{"formula": "amorphous Si2N2O (1.7 NH2/nm², 3.4 OH/nm², 3.4 NH/nm²)", "case": "bis(ethylcyclopentadienyl)ruthenium adsorbed on a full inhibitor layer of (dimethylamino)trimethylsilane (bound by SiMe3(NMe2) + H* → SiC3H9* + C2H7N; 2.5 per nm²), less one molecule per cell,, 1.18 nm² supercell", "xc": "HSE06-D3(BJ)//r2SCAN+rVV10", "remark": "not checked against measurements; one patch of a glass that a learned potential made; the slab has a lower form", "adsorption energy of the intact molecule, negative when bound [eV]": -0.81}
{"formula": "amorphous Al2O3 with 7.2 F per nm²", "case": "tetrakis(dimethylamido)hafnium adsorbed on a full inhibitor layer of aniline (bound by aniline → aniline*; 0.9 per nm²), 1.11 nm² cell", "xc": "transition-state theory on optB88-vdW//r2SCAN+rVV10", "remark": "not checked against measurements; one patch of a glass that a learned potential made; the slab has a lower form; with estimated vibrations", "molecular desorption activation energy from the local Arrhenius slope at 250 °C [eV]": 1.69, "common logarithm of k_des in s⁻¹ for the molecularly adsorbed species leaving intact at 150 °C": 1.6, "common logarithm of k_des in s⁻¹ for the molecularly adsorbed species leaving intact at 250 °C": 5.4, "common logarithm of k_des in s⁻¹ for the molecularly adsorbed species leaving intact at 350 °C": 8.0}
{"formula": "bare ruthenium(0001)", "case": "bis(ethylcyclopentadienyl)ruthenium adsorbed on a full inhibitor layer of acetone (bound by acetone → C3H5O* + ½ H2; 4.4 per nm²), 1.57 nm² supercell", "xc": "r2SCAN+rVV10", "nearest-neighbor distance from the molecule's H to inhibitor O [Å]": 2.44, "z-position of the precursor Ru relative to the top heavy atom of the undisturbed layer [Å]": 1.7, "net charge of the adsorbed molecule by Bader charge analysis [e]": 0.00}
{"formula": "pristine TiN(100)", "case": "reaction [C2H5S]* + Mo(CO)6 → [C2H5S]Mo(CO)5* + CO at a full inhibitor layer of ethanethiol (bound by EtSH → C2H5S* + ½ H2; 5.0 per nm²), 1.78 nm² supercell", "xc": "rev-vdW-DF2//r2SCAN+rVV10", "remark": "not checked against measurements; an unconfirmed saddle; its electronic state is in doubt; other bonds change too", "ΔE‡ (from the adsorbed state) [eV]": 1.69}
{"formula": "a-SiO2 slab with 4.1 surface OH per nm²", "case": "reaction O-H* + ZrCp(NMe2)3 → O-Zr(C5H5)(NMe2)2* + HNMe2 (ZrCp(NMe2)3 = (cyclopentadienyl)tris(dimethylamido)zirconium) at a full inhibitor layer of (dimethylamino)trimethylsilane (bound by SiMe3(NMe2) + H* → SiC3H9* + C2H7N; 2.8 per nm²), less one molecule per cell,, 1.45 nm² slab cell, gas phase at 10 Pa", "xc": "transition-state theory on optB88-vdW//r2SCAN+rVV10", "remark": "not checked against measurements; an unconfirmed saddle; one patch of a glass that a learned potential made; the separated products may be too high; the slab has a lower form; with estimated vibrations", "log10 of the net rate per site in s⁻¹ at 150 °C, ignoring competing reactions": 4.2, "log10 of the net rate per site in s⁻¹ at 250 °C, ignoring competing reactions": 4.0, "log10 of the net rate per site in s⁻¹ at 350 °C, ignoring competing reactions": 3.2}
{"formula": "bare W(110)", "case": "methoxo(methyl)bis(methylcyclopentadienyl)hafnium adsorbed on a full inhibitor layer of butanethiol (bound by BuSH → C4H9S* + ½ H2; 6.1 per nm²), 1.48 nm² cell", "xc": "r2SCAN+rVV10", "remark": "not checked against measurements", "adsorption energy of the intact molecule, negative when bound [eV]": -0.57}
{"formula": "a-WO3 surface (4.1 OH nm⁻²) representing the native oxide of tungsten", "case": "bis(ethylbenzene)molybdenum adsorbed, 1.46 nm² supercell", "xc": "transition-state theory on optB88-vdW//r2SCAN+rVV10", "remark": "not checked against measurements; an electron probably moves on adsorption; one patch of a glass that a learned potential made; the adsorbed molecule is an ion", "molecular desorption activation energy from the local Arrhenius slope at 250 °C [eV]": 1.76, "common logarithm of k_des in s⁻¹ for the molecularly adsorbed species leaving intact at 150 °C": -2.7, "common logarithm of k_des in s⁻¹ for the molecularly adsorbed species leaving intact at 250 °C": 1.3, "common logarithm of k_des in s⁻¹ for the molecularly adsorbed species leaving intact at 350 °C": 4.0, "common logarithm of k_des in s⁻¹ for the molecularly adsorbed species leaving intact at 450 °C": 6.0}
{"formula": "Mo(110)-(2×1)-O (0.5 ML, threefold hollow sites)", "case": "reaction MoO2Cl2 → MoO2Cl* + Cl* at a full inhibitor layer of aniline (bound by aniline → C6H6N* + ½ H2; 3.9 per nm²), less one molecule per cell,, 1.82 nm² supercell", "xc": "r2SCAN+rVV10", "remark": "not checked against measurements; a higher saddle may lie on the way; the inhibitors move aside, over an unknown barrier", "ΔE_TS (vs. separated reactants) [eV]": -0.52, "ΔE‡ (from the adsorbed state) [eV]": 1.61, "increase in TS energy caused by the inhibitor, relative to the uninhibited surface, each at its best site [eV]": 1.61}
{"formula": "bare copper(100)", "case": "MoCl5 adsorbed on a full inhibitor layer of (dimethylamino)trimethylsilane (bound by SiMe3(NMe2) → SiC5H14N* + ½ H2; 2.0 per nm²), less one molecule per cell,, 1.01 nm² supercell", "xc": "transition-state theory on rev-vdW-DF2//r2SCAN+rVV10", "remark": "not checked against measurements; with estimated vibrations", "molecular desorption activation energy from the local Arrhenius slope at 400 °C [eV]": 3.35, "common logarithm of k_des in s⁻¹ for the molecularly adsorbed species leaving intact at 250 °C": -14.7, "common logarithm of k_des in s⁻¹ for the molecularly adsorbed species leaving intact at 400 °C": -7.5, "common logarithm of k_des in s⁻¹ for the molecularly adsorbed species leaving intact at 550 °C": -3.0}
{"formula": "a-HfO2 slab with 6.7 surface OH per nm²", "case": "reaction MoOCl4 → MoOCl4* (in which the surface's O-H bond parts), 1.19 nm² slab cell, gas phase at 10 Pa", "xc": "transition-state theory on rev-vdW-DF2//r2SCAN+rVV10", "remark": "this method missed its lab check on sticking probabilities; a structure isn't fully relaxed; includes a rearrangement of the surface; its electronic state is in doubt; one patch of a glass that a learned potential made; other bonds change too; with estimated vibrations", "log10 of the forward rate constant from the adsorbed state (s⁻¹) at 250 °C": -3.3}
{"formula": "model of the native oxide film on cobalt, wurtzite CoO(0001) with bridging OH at a surface density of 5.7 nm⁻²", "case": "reaction [C4H9S]* + MoCl5 → Cl* + [C4H9S]MoCl4 at a full inhibitor layer of butanethiol (bound by BuSH + OH* → C4H9S* + H2O; 5.7 per nm²), 1.40 nm² slab cell, gas phase at 10 Pa", "xc": "transition-state theory on rev-vdW-DF2//r2SCAN+rVV10", "remark": "not checked against measurements; from a constrained structure, not a true saddle; its electronic state is in doubt; the top may be a constrained point on the way into the layer; this method nearly closes the oxide's gap; with estimated vibrations", "log10 of the forward rate constant from the adsorbed state (s⁻¹) at 400 °C": -7.3, "lg of the reactive collision probability at the surface at 400 °C": -19.6}
{"formula": "model Ru native oxide: disordered RuO2 overlayer on Ru(0001), 3.8 OH per nm²", "case": "reaction HfCp(OMe)3 → Hf(C5H5)(OMe)2* + OMe* (HfCp(OMe)3 = (cyclopentadienyl)trimethoxohafnium), 1.57 nm² supercell", "xc": "RPBE//r2SCAN+rVV10", "remark": "not checked against measurements; its electronic state is in doubt; one patch of a glass that a learned potential made", "reaction energy from the separated reactants to the adsorbed products, with the surface annealed [eV]": 1.74}
{"formula": "pristine NiAl(110)", "case": "reaction Ru(tmm)(CO)3 → Ru(tmm)(CO)2* + CO* (Ru(tmm)(CO)3 = tricarbonyl(trimethylenemethane)ruthenium), 0.92 nm² slab cell, gas phase at 10 Pa", "xc": "transition-state theory on rev-vdW-DF2//r2SCAN+rVV10", "remark": "this method missed its lab check on sticking probabilities; a higher saddle may lie on the way; a lower path may exist; the adsorbed molecule has a nearly broken bond; with estimated vibrations", "log10 of the forward rate constant from the adsorbed state (s⁻¹) at 250 °C": 5.8}
{"formula": "hydroxylated rutile SnO2(110) surface, terminal OH density 4.7 nm⁻² and bridging OH density 4.7 nm⁻²", "case": "reaction O-H* + Ru(EtCp)2 → O-Ru(EtCp)* + EtCpH (Ru(EtCp)2 = bis(ethylcyclopentadienyl)ruthenium) at a full inhibitor layer of (dimethylamino)trimethylsilane (bound by SiMe3(NMe2) + H* → SiC3H9* + C2H7N; 2.3 per nm²), less one molecule per cell,, 1.29 nm² supercell", "xc": "r2SCAN+rVV10", "remark": "not checked against measurements; sensitive to the slab's thickness", "energy of the adsorbed products relative to the separated reactants [eV]": 0.55, "ΔE_r for non-interacting reactants going to non-interacting products [eV]": 2.13}
{"formula": "bare Pt(111)", "case": "reaction MoO2(acac)2 → C10H13MoO6* + H* (by C-H scission; MoO2(acac)2 = bis(acetylacetonato)dioxomolybdenum), 1.67 nm² cell", "xc": "rev-vdW-DF2//r2SCAN+rVV10", "remark": "r2SCAN+rVV10 missed its lab check on barriers; its electronic state is in doubt", "ΔE‡ (from the adsorbed state) [eV]": 0.74, "ΔE_TS (vs. separated reactants) [eV]": -1.01}
{"formula": "Si(110) fully terminated by H, one per topmost Si atom, versus a-SiO2 bearing 4.1 OH nm⁻²", "case": "initial uptake of Si3H8 with no inhibitor, at 10 Pa precursor", "xc": "transition-state theory on rev-vdW-DF2//r2SCAN+rVV10 (no better than guessing on published processes)", "remark": "this method missed its lab check on sticking probabilities; first steps on ideal surfaces, not a film's selectivity; one patch of a glass that a learned potential made; the slab has a lower form; this approach missed its lab check on selectivity", "log10 of the H/Si(110)-to-SiO2 uptake rate ratio at 400 °C": -7.7, "log10 of the H/Si(110)-to-SiO2 uptake rate ratio at 500 °C": -6.6, "log10 of the H/Si(110)-to-SiO2 uptake rate ratio at 600 °C": -5.7}